[HSE06 + SOC] tetragonal WSi₂, free holes: Seebeck coefficient at 600 K (doping 1e+18 per cm³) = 0 μV/K, Seebeck coefficient at 600 K (doping 1e+19 per cm³) = 0 μV/K, Seebeck coefficient at 600 K (doping 1e+20 per cm³) = 0 μV/K, Seebeck coefficient at 600 K (doping 1e+21 per cm³) = 4 μV/K
[r2SCAN + SOC] BiBaO₂I in Cmcm, free holes: Seebeck coefficient at 600 K (doping 1e+18 per cm³) = 726 μV/K, Seebeck coefficient at 600 K (doping 1e+19 per cm³) = 528 μV/K, Seebeck coefficient at 600 K (doping 1e+20 per cm³) = 330 μV/K, Seebeck coefficient at 600 K (doping 1e+21 per cm³) = 143 μV/K
[HSE06 + SOC] Y3TaO7 in Cmcm, holes: Seebeck coefficient at 600 K (doping 1e+18 per cm³) = 674 μV/K, Seebeck coefficient at 600 K (doping 1e+19 per cm³) = 476 μV/K, Seebeck coefficient at 600 K (doping 1e+20 per cm³) = 282 μV/K, Seebeck coefficient at 600 K (doping 1e+21 per cm³) = 121 μV/K
[HSE06 + SOC] β-KSiH₃, free holes: Seebeck coefficient at 600 K (doping 1e+18 per cm³) = 715 μV/K, Seebeck coefficient at 600 K (doping 1e+19 per cm³) = 516 μV/K, Seebeck coefficient at 600 K (doping 1e+20 per cm³) = 318 μV/K, Seebeck coefficient at 600 K (doping 1e+21 per cm³) = 121 μV/K
[HSE06 + SOC] SrCa3Hf4O12 in Pm, electrons: Seebeck coefficient at 600 K (doping 1e+18 per cm³) = -601 μV/K, Seebeck coefficient at 600 K (doping 1e+19 per cm³) = -404 μV/K, Seebeck coefficient at 600 K (doping 1e+20 per cm³) = -224 μV/K, Seebeck coefficient at 600 K (doping 1e+21 per cm³) = -101 μV/K
[HSE06 + SOC] WN₂ in Fd3̄m, n-type carriers: Seebeck coefficient at 600 K (doping 1e+18 per cm³) = -459 μV/K, Seebeck coefficient at 600 K (doping 1e+19 per cm³) = -266 μV/K, Seebeck coefficient at 600 K (doping 1e+20 per cm³) = -105 μV/K
[HSE06 + SOC] TaCuRb₂S₄ in Fddd, free holes: Seebeck coefficient at 600 K (doping 1e+18 per cm³) = 778 μV/K, Seebeck coefficient at 600 K (doping 1e+19 per cm³) = 580 μV/K, Seebeck coefficient at 600 K (doping 1e+20 per cm³) = 382 μV/K, Seebeck coefficient at 600 K (doping 1e+21 per cm³) = 186 μV/K
[r2SCAN + SOC] Ag2GeO3 in Cmc21, electrons (remark: The undoped crystal's own electrons and holes change the coefficient by 10 μV/K or more up to 10¹⁸ per cm³ at 300 K, up to 10¹⁹ at 600 K and up to 10¹⁹ at 900 K, and the second set's often at heavier doping and lower temperature too. Those values hang on the gap, and on giving electrons and holes the same relaxation time. r2SCAN usually makes a gap too narrow. HSE06 gives these bands a gap of 1.18 eV): Seebeck coefficient at 600 K (doping 1e+18 per cm³) = -192 μV/K, Seebeck coefficient at 600 K (doping 1e+19 per cm³) = -202 μV/K, Seebeck coefficient at 600 K (doping 1e+20 per cm³) = -98 μV/K